Computed values

rev-vdW-DF2 predicts that NH2NH adsorbed on Ru(10-15) precovered with 1.8 (EtCp) per nm² (1.69 nm² cell) has a nearest-neighbour N_ads–Ru_surf distance of 2.12 angstrom, a d_N–H of the adsorbed species of 1.03 angstrom and a N–N bond length in the adsorbate of 1.46 angstrom.